First-principles data

Within HSE06 hybrid DFT, an interstitial H atom near the interface of Al$_{2}$O$_{3}$ with GaN(0001) (z = 4.6 Å into the a-Al$_{2}$O$_{3}$ from interface 2, GaN N face (000$\bar{1}$) against amorphous Al$_{2}$O$_{3}$, coordination 1 O (q = +1) and 1 Al (q = -1)) (remark: one site in one model; this method missed its lab check) is found to have an isotropic hyperfine coupling constant A$_{iso}$ of the 1H nucleus with the most spin density, charge state 0 of 1249.1 MHz. Within r2SCAN meta-GGA, the complex of an interstitial C atom and a substitutional P_Cu defect in Cu in Fm$\bar{3}$m (108-site cell, d$_{pair}$ = 4.04 Å, 1 host neighbor in common, CN(C–Cu) = 6) is found to have an off-center displacement of P of 0.05 Å. gaseous TiCpBr (name: bromo(cyclopentadienyl)titanium) was studied in ωB97X-D3(BJ), where its ZPE correction equals 2.307 eV. Within optB88-vdW//rev-vdW-DF2, the reaction MoH2Cp2* → MoHCp2* + H* on Si-terminated Mo3Si(110) (remark: the same calculation in rev-vdW-DF2 missed its lab check) is found to have an activation barrier relative to the adsorbed reactant of 0.35 eV and a TS energy vs. gas-phase reactant of -1.10 eV.